Compound & Space group & System & Functional & Remark & Lattice strain Δd/d0 of the (0001) planes [%] \\
\hline
Si2GeSn & P3m1 & -1.5% biaxial strain in the (0001) plane & r2SCAN & - & 0.944 \\
Hf3ZrNb2N6 & No. 156 & -1.2% (0001) biaxial strain & r2SCAN & - & 1.205 \\
Ga3N2P & No. 156 & -3% (0001) biaxial strain & PBEsol & - & 1.700 \\
MnFe2Ni9 & No. 164 & -1.5% (0001) biaxial strain & PBEsol & - & 0.854 \\
ScInAlGaO6 & R3 & -2.25% biaxial strain in the (0001) plane & PBEsol & doubtful & 1.861 \\
Hg2AsI & No. 160 & -0.8% (0001) biaxial strain & PBEsol & - & 0.475 \\
LiRh & No. 187 & -1% (0001) biaxial strain & PBEsol & - & 0.276 \\
ScGe2InTe5 & No. 156 & +0.5% (0001) biaxial strain & rVV10 & - & -0.415 \\
PbGe2Te3 & No. 164 & +0.5% (0001) biaxial strain & PBE & - & -0.412 \\
Pd3P2S8 & P-3m1 & -0.5% biaxial strain in the (0001) plane & PBE+D3(BJ) & - & 0.376 \\
Ir5B4 & No. 194 & +3% (0001) biaxial strain & PBEsol & - & -4.371 \\
Sc6InN7 & No. 166 & +1.5% (0001) biaxial strain & PBEsol & - & -0.724 \\
BiSbSeTe2 & No. 160 & +1.5% (0001) biaxial strain & PBE+D3(BJ) & - & -1.640 \\
GeSi13 & No. 160 & -2% (0001) biaxial strain & PBE & - & 0.844 \\
PbSiGe2 & No. 156 & +3% (0001) biaxial strain & PBEsol & - & -1.486 \\
β-quartz silica & - & +0.5% (0001) biaxial strain & PBEsol & - & -0.603 \\